Calculated properties

We ran r2SCAN on the point defect N_{Si} in β-silicon nitride (P6_3/m, No. 176) (charge -3, atom: N with 2 Si at 1.61 Å, 1.9 Å from the defect) and found that its N Bader charge q (ground state) is -2.21 e and its defect-induced change in the Bader charge on nitrogen is 0.10 e.